DFT results

Task: estimate the r2SCAN+U+rVV10 result for the (120) surface of NiWO4 in P2/c.
Answer: surface energy 1.3 J/m2

Q: What does r2SCAN+U+rVV10 give for the (110) surface of Cu2VO3(PO4) in Cm (remark: may be polar)?
A: The surface energy is 0.8 J/m2.

Q: What does r2SCAN+U+rVV10 give for the (112) surface of EuMoO4 in I41/a?
A: The surface energy is 0.8 J/m2.

Task: estimate the r2SCAN+rVV10 result for a LaMg5Ga2(102) slab in Amm2.
Answer: surface energy 0.8 J/m2